Calculations on tetragonal La2Cu3InGa4 (space group P-4m2, No. 115) with r²SCAN yield a N_4p(E_F) of Ga in states/(eV·Ga atom) of 0.34.
With r²SCAN, we obtain for tetragonal LaScIn (space group P4/nmm, No. 129) a N_5d(E_F) of La in states/(eV·La atom) of 0.48, a N_4f(E_F) of La in states/(eV·La atom) of 0.054, a N_3d(E_F) of Sc in states/(eV·Sc atom) of 0.40, a N_5s(E_F) of In in states/(eV·In atom) of 0.011 and a N_5p(E_F) of In in states/(eV·In atom) of 0.33.
With r²SCAN, we obtain for Ni15ZnSn4 (space group P4/mmm) a N_3d(E_F) of Ni in states/(eV·Ni atom) of 0.72, a N_3d(E_F) of Zn in states/(eV·Zn atom) of 0.016, a N_5s(E_F) of Sn in states/(eV·Sn atom) of 0.065 and a N_5p(E_F) of Sn in states/(eV·Sn atom) of 0.12.
With r²SCAN, we obtain for tetragonal Pd4Cu5Ag (space group P4/mmm, No. 123) a N_4d(E_F) of Pd in states/(eV·Pd atom) of 0.21, a N_3d(E_F) of Cu in states/(eV·Cu atom) of 0.15 and a N_4d(E_F) of Ag in states/(eV·Ag atom) of 0.030.
Calculations on orthorhombic MnCo2Sn3 (space group Cmmm, No. 65) with r²SCAN yield a N_3d(E_F) of Mn in states/(eV·Mn atom) of 0.26, a N_3d(E_F) of Co in states/(eV·Co atom) of 0.50, a N_5s(E_F) of Sn in states/(eV·Sn atom) of 0.022 and a N_5p(E_F) of Sn in states/(eV·Sn atom) of 0.17.
Calculations on monoclinic CoAuTe4 (space group P2/m, No. 10) with r2SCAN+rVV10 yield a N_3d(E_F) of Co in states/(eV·Co atom) of 0.38, a N_5d(E_F) of Au in states/(eV·Au atom) of 0.089, a N_5s(E_F) of Te in states/(eV·Te atom) of 0.013 and a N_5p(E_F) of Te in states/(eV·Te atom) of 0.23.
With r²SCAN, we obtain for tetragonal SrCaBiF2 (space group I4mm, No. 107) a N_4d(E_F) of Sr in states/(eV·Sr atom) of 0.067, a N_3d(E_F) of Ca in states/(eV·Ca atom) of 0.061, a N_6s(E_F) of Bi in states/(eV·Bi atom) of 0.014, a N_6p(E_F) of Bi in states/(eV·Bi atom) of 0.48 and a N_2p(E_F) of F in states/(eV·F atom) of 0.002.
Calculations on monoclinic TaNb4Al (space group C2/m, No. 12) with r²SCAN yield a N_5d(E_F) of Ta in states/(eV·Ta atom) of 0.56, a N_4d(E_F) of Nb in states/(eV·Nb atom) of 0.76 and a N_3p(E_F) of Al in states/(eV·Al atom) of 0.31.